Simulation summary

| compound | space group | system | functional | remark | result | experiment |
|---|---|---|---|---|---|---|
| Ca₂Ga₂O₅ | Ima2 | - | GGA-PBEsol | - | mean atomic volume 12.0 Å³/atom | - |
| GaBP₂ | P3m1 | - | PET-OMAD-S (machine-learned potential) | - | lowest zone-center optical phonon frequency (negative if imaginary) 109.0 cm-1 | - |
| Sc₈Zr₂ZnHg | I4/mmm | under uniaxial strain of -2% in the [110] direction | GGA-PBEsol | - | N(E) within ~0.4 eV of E_F 1.338 states/eV per atom; elastic strain energy 2.261 meV per atom; uniaxial tensile stress (negative in compression) -1.699 GPa | - |
| Nb2BAs | P63/mmc | - | GGA-PBEsol | - | elastic stiffness coefficient c33 368.7 GPa; elastic stiffness coefficient c44 199.7 GPa; isotropic Poisson ratio (VRH) 0.234; polycrystalline longitudinal elastic wave velocity v_l 7.010 km/s; v_t (polycrystal) 4.129 km/s; Debye temperature from elastic constants 558.1 K | - |
| In₆GaAlSb₈ | R3m | - | GGA-PBEsol | - | heat of formation -0.07 eV/atom | - |
| D022 VNi₃ | - | - | GGA-PBEsol | without LO-TO splitting | maximum zone-center phonon frequency (no LO-TO splitting) 279 cm-1 | - |
| MoVTe4 | P-6m2 | - | r2SCAN+rVV10 | without LO-TO splitting | maximum zone-center phonon frequency (no LO-TO splitting) 305 cm-1 | - |
| NbPdGa | P6₃/mmc | - | GGA-PBEsol | - | mean atomic volume 15.4 Å³/atom | - |
| BaCu₂In | R3̄m | - | GGA-PBEsol | - | mean atomic volume 24.2 Å³/atom | - |
| Mo2IrRh | Cmmm | - | PET-OMat-S (machine-learned potential) | - | bulk modulus K 278 GPa | - |
| Cu₂Ga₂SO₃ | Cm | using the Cu₂In₂SO₃ cell parameters | evGW0@PBEsol | - | calculated VBM–CBM gap 1.41 eV | - |
| fergusonite YNbO₄ | - | - | GGA-PBEsol | - | lowest zone-center optical phonon frequency (negative if imaginary) 134.1 cm-1; average κ_L at room temperature 5.078 W/(m K); average κ_L at room temperature (isotopically pure) 5.080 W/(m K) | - |
| ScAuZnIn | F4̄3m | - | r²SCAN | - | N(E) within ~0.2 eV of E_F 0.302 states/eV per atom; Fermi-surface average of v_F 8.420 10⁵ m/s; directionally averaged bare plasma frequency 5.614 eV; ρ_0λ averaged over transport directions 14.07 10⁻¹⁶ Ω m² | - |
| CuInBr₄ | I4̄ | - | r²SCAN | - | ρ 4.352 g/cc; mean distance to the closest neighbouring atom 2.460 angstrom; unit-cell parameter c 11.24 angstrom; mean bond length between the In site and its 4 nearest neighbours 2.545 angstrom | - |
| AlSeCl₇ | P1 | at 4 GPa | r2SCAN+D3(BJ) | - | lattice parameter a 5.935 angstrom; cell parameter along the b axis 7.727 angstrom; unit-cell parameter c 9.114 angstrom; ρ 2.906 g/cc; mean distance to the closest neighbouring atom 2.135 angstrom; d_min(Se–first shell) 2.147 angstrom | - |
| altaite (PbTe) | - | uniaxially strained by +3.6% along [111], zero transverse strain | HSE | - | calculated minimum direct band gap 1.216 eV; elastic strain energy 8.521 meV per atom; uniaxial tensile stress (negative in compression) 2.155 GPa | unstrained PbTe (rocksalt, Fm-3m): smallest direct gap = 0.32 eV (300 K) |
| Na₄BaP₂ | R3̄m | - | PET-OMat-S+D3(BJ) (machine-learned potential) | - | elastic stiffness coefficient c44 18.38 GPa; isotropic Poisson ratio (VRH) 0.226; polycrystalline longitudinal elastic wave velocity v_l 4.612 km/s; v_t (polycrystal) 2.744 km/s; Debye temperature from elastic constants 311.9 K | - |
| MoPdNi₂Ge₂ | P4mm | - | GGA-PBEsol | - | elastic stiffness coefficient c33 318.3 GPa; elastic stiffness coefficient c44 59.03 GPa; isotropic Poisson ratio (VRH) 0.358; polycrystalline longitudinal elastic wave velocity v_l 5.457 km/s; v_t (polycrystal) 2.563 km/s; Debye temperature from elastic constants 362.0 K | - |
| Nb4MoWC2N4 | Cm | - | r²SCAN | - | mean atomic volume 10.8 Å³/atom | - |
| Bi₃AsSe₃Te₃ | R3m | - | BEEF-vdW | - | heat of formation -0.25 eV/atom | - |
| Au₅Pt₃ | P4/mmm | - | MACE-MPA-0 (machine-learned potential) | - | elastic stiffness coefficient c44 44.00 GPa; isotropic Poisson ratio (VRH) 0.403; polycrystalline longitudinal elastic wave velocity v_l 3.323 km/s; v_t (polycrystal) 1.340 km/s; Debye temperature from elastic constants 175.5 K | - |
| Ag2TiS3 | Cmc21 | - | SevenNet-0 (machine-learned potential) | - | mean atomic volume 22.9 Å³/atom | - |
| HfV₃Al₂C₂ | P3m1 | - | vdW-DF-cx | - | mean atomic volume 12.8 Å³/atom | - |
| BaSrSe₂O₈ | P3̄m1 | - | GGA-PBEsol | - | mean atomic volume 18.4 Å³/atom | - |
| Au₂HgGeS₂Te₂ | Fmm2 | - | HSE | without LO-TO splitting | maximum zone-center phonon frequency (no LO-TO splitting) 344 cm-1 | - |
| Ta₂Nb | I4/mmm | - | r²SCAN | - | lattice parameter a 3.303 angstrom; unit-cell parameter c 9.912 angstrom; ρ 13.97 g/cc; mean distance to the closest neighbouring atom 2.852 angstrom | - |
| FrPtClF₅ | Cm | - | GGA-PBEsol | - | ρ 5.385 g/cc; mean distance to the closest neighbouring atom 2.108 angstrom; lattice parameter a 9.557 angstrom; unit-cell parameter c 6.700 angstrom; interaxial angle β in the conventional cell 121.7 deg; mean F NN distance 1.915 angstrom | - |
| Ca₂LaAlO | P4/mmm | - | MACE-MPA-0 (machine-learned potential) | - | mean atomic volume 23.8 Å³/atom | - |
| Rh2PdZn3 | P4/mmm | at 4 GPa | GGA-PBEsol | - | calculated VBM–CBM gap 0.00 eV | - |
| MgCd₂O₃ | P3̄m1 | - | DFT-LDA | - | mean atomic volume 11.3 Å³/atom | - |
| TiMoPtAl₅ | Pmm2 | - | r2SCAN+rVV10 | - | mean atomic volume 15.0 Å³/atom | - |
| Hg4MgS4Se | R3m | - | r²SCAN | - | mean atomic volume 26.0 Å³/atom | - |